First-principles data

## calcium lanthanum niobium oxide Ca2LaNbO6 in R3, No. 146, +2% (0001) biaxial strain, out-of-plane dimension fixed
DFT (PBEsol) results
static ε_r: 25.2
experiment: unstrained Ca2LaNbO6 (P21/c): static permittivity = 20.6 (ceramic, at 9.4 GHz)